When ZnPdLaGe$_2$ (I$\bar{4}$m2) (+1% biaxial strain in the (110) plane) is calculated with BEEF-vdW, the density of states within about 0.2 eV of the Fermi energy is 0.278 states/eV per atom, the energy difference ΔE with respect to the unstrained lattice is 1.695 meV/atom and the ⟨σ$_∥$⟩ (tension positive) is 1.392 GPa.